| formula | method | remark | barrier height for electrons going from K0.5Ag0.5NbO3 to BaTiO3 [eV] |
|---|---|---|---|
| K0.5Ag0.5NbO3/BaTiO3 on SrTiO3(001) | a dielectric-dependent hybrid + spin-orbit coupling | this method failed a lab check: barrier for electrons | 0.503 |